Computed values

a-InGaZnO (In:Ga:Zn = 3:1:1), 42 In atoms, quenched sample no. 8, free of defects | r²SCAN with semicore states (remark: such values missed their lab check, which had only other elements; a learned potential made the glass) | mean abs(C_Q) of In-115 over all sites: 212 MHz | mean absolute ¹¹⁵In C_Q of the 21 InO5 sites: 224 MHz | mean absolute ¹¹⁵In C_Q of the 19 InO6 sites: 207 MHz
amorphous ternary oxide containing indium and zinc in a mole ratio of 1 to 2, 24 In atoms, quenched sample no. 7, free of defects | LAK on r²SCAN geometries (remark: such values missed their lab check, which had only other elements; a learned potential made the glass) | mean abs(C_Q) of In-115 over all sites: 190 MHz | mean absolute ¹¹⁵In C_Q of the 8 InO5 sites: 188 MHz | mean absolute ¹¹⁵In C_Q of the 16 InO6 sites: 190 MHz
amorphous In-Ga-Zn oxide (In:Ga:Zn = 5:1:6), 30 In atoms, defect-free, quenched sample 7 | r²SCAN with semicore states (remark: such values missed their lab check, which had only other elements; a learned potential made the glass) | mean abs(C_Q) of In-115 over all sites: 210 MHz | mean absolute ¹¹⁵In C_Q of the 15 InO5 sites: 229 MHz | mean absolute ¹¹⁵In C_Q of the 13 InO6 sites: 185 MHz
a-InGaZnO (In:Ga:Zn = 2:3:1), no defects | r²SCAN with semicore states (remark: such values missed their lab check, which had only other elements; a learned potential made the glass) | mean absolute ¹¹⁵In quadrupolar coupling constant C_Q averaged over 8 quenched samples: 222 MHz | mean absolute C_Q(¹¹⁵In), min. of 8 quenched samples: 208 MHz | site-averaged absolute QCC (C_Q) of In-115, maximum among 8 quenched structures: 238 MHz | 1σ inter-sample scatter of the mean ¹¹⁵In NQCC magnitude, C_Q, over 8 quenched models: 11 MHz
amorphous ternary oxide containing indium and gallium in a mole ratio of 2 to 1, 48 In atoms, quenched sample no. 4, free of defects | r²SCAN with semicore states (remark: such values missed their lab check, which had only other elements; a learned potential made the glass) | mean abs(C_Q) of In-115 over all sites: 230 MHz | mean absolute ¹¹⁵In C_Q of the 17 InO5 sites: 270 MHz | mean absolute ¹¹⁵In C_Q of the 27 InO6 sites: 205 MHz | mean absolute ¹¹⁵In C_Q of the 4 InO7 sites: 232 MHz